According to r2SCAN with HSE06 band edges, silver orthosilicate (space group No. 86) has a p-type Fermi-level pinning energy relative to the valence band maximum of -0.65 eV and an n-type doping limit below the CBM of -0.11 eV. According to r2SCAN with HSE06 band edges, AlMg$_2$CuSe$_4$ (space group No. 121) has a p-type Fermi-level pinning energy relative to the valence band maximum of 0.68 eV and an n-type doping limit below the CBM of 1.03 eV. According to r2SCAN+rVV10 with HSE06 band edges, In7AlAs8 (space group F-43m) has a p-type Fermi-level pinning energy relative to the valence band maximum of -0.44 eV and an n-type doping limit below the CBM of -0.96 eV. At the r2SCAN with HSE06 band edges level, Zn$_2$SrBaO$_2$Se$_2$ (space group No. 156) shows a p-type Fermi-level pinning energy relative to the valence band maximum of 0.41 eV and an n-type doping limit below the CBM of -0.04 eV. At the r2SCAN with HSE06 band edges level, SnHgCu$_2$SeS$_3$ (space group No. 8) shows a p-type Fermi-level pinning energy relative to the valence band maximum of 0.18 eV and an n-type doping limit below the CBM of -0.16 eV. According to r2SCAN with HSE06 band edges, Ca$_3$Ge$_2$As$_4$ (space group No. 14) has a p-type Fermi-level pinning energy relative to the valence band maximum of -0.49 eV and an n-type doping limit below the CBM of -0.14 eV. According to r2SCAN with HSE06 band edges, MgSr$_2$BaSi$_2$O$_8$ (space group No. 164) (remark: only lower bounds) has a p-type Fermi-level pinning energy relative to the valence band maximum of 0.71 eV and an n-type doping limit below the CBM of 1.39 eV. According to r2SCAN with HSE06 band edges, Li8N2Se (space group I41md) has a p-type Fermi-level pinning energy relative to the valence band maximum of 0.73 eV and an n-type doping limit below the CBM of 0.81 eV. According to r2SCAN with HSE06 band edges, marcasite-type ruthenium diphosphide (space group No. 58) has a p-type Fermi-level pinning energy relative to the valence band maximum of -0.53 eV and an n-type doping limit below the CBM of -1.14 eV. At the r2SCAN with HSE06 band edges level, RhSbP (space group No. 14) shows a p-type Fermi-level pinning energy relative to the valence band maximum of -0.80 eV and an n-type doping limit below the CBM of -0.67 eV. According to r2SCAN+rVV10 with HSE06 band edges, Bi$_2$Mg$_2$Sr (space group No. 164) has a p-type Fermi-level pinning energy relative to the valence band maximum of -0.32 eV and an n-type doping limit below the CBM of -0.32 eV. At the r2SCAN+rVV10 with HSE06 band edges level, Sb2S6O21 (space group P-1) (remark: only lower bounds) shows a p-type Fermi-level pinning energy relative to the valence band maximum of 1.22 eV. At the r2SCAN with HSE06 band edges level, orthorhombic AIS shows a p-type Fermi-level pinning energy relative to the valence band maximum of 0.17 eV and an n-type doping limit below the CBM of -0.16 eV. According to r2SCAN+rVV10 with HSE06 band edges, CuScSb2S5 (space group Cmc21) has a p-type Fermi-level pinning energy relative to the valence band maximum of 0.15 eV. At the r2SCAN with HSE06 band edges level, La$_3$SbO$_3$ (space group No. 12) shows a p-type Fermi-level pinning energy relative to the valence band maximum of -0.36 eV and an n-type doping limit below the CBM of 0.54 eV. According to r2SCAN+rVV10 with HSE06 band edges, Bi$_2$Ba$_4$O (space group No. 107) has a p-type Fermi-level pinning energy relative to the valence band maximum of -0.46 eV and an n-type doping limit below the CBM of -0.69 eV. According to r2SCAN+rVV10 with HSE06 band edges, Ba$_2$GeAs$_2$ (space group No. 14) (remark: only lower bounds) has a p-type Fermi-level pinning energy relative to the valence band maximum of -0.59 eV and an n-type doping limit below the CBM of -0.36 eV. According to r2SCAN with HSE06 band edges, TaY$_3$O$_7$ (space group No. 20) has a p-type Fermi-level pinning energy relative to the valence band maximum of 1.33 eV and an n-type doping limit below the CBM of 0.99 eV. According to r2SCAN+rVV10 with HSE06 band edges, GeSi2As3 (space group C2/m) has a p-type Fermi-level pinning energy relative to the valence band maximum of -0.45 eV and an n-type doping limit below the CBM of 0.02 eV. According to r2SCAN with HSE06 band edges, orthorhombic-I HfO2 (space group Pbca) has a p-type Fermi-level pinning energy relative to the valence band maximum of 1.10 eV and an n-type doping limit below the CBM of 0.12 eV. According to r2SCAN+rVV10 with HSE06 band edges, PbC$_{12}$N$_4$H$_{10}$Br$_2$ (space group No. 2) has a p-type Fermi-level pinning energy relative to the valence band maximum of 1.29 eV. At the r2SCAN with HSE06 band edges level, β-magnesium molybdate (space group No. 12) shows a p-type Fermi-level pinning energy relative to the valence band maximum of 1.34 eV. At the r2SCAN with HSE06 band edges level, CaAs$_2$O$_6$ (space group No. 162) shows a p-type Fermi-level pinning energy relative to the valence band maximum of 1.40 eV and an n-type doping limit below the CBM of 0.87 eV. At the r2SCAN with HSE06 band edges level, KLYF (space group No. 14) (remark: only lower bounds) shows a p-type Fermi-level pinning energy relative to the valence band maximum of 0.72 eV and an n-type doping limit below the CBM of 1.04 eV.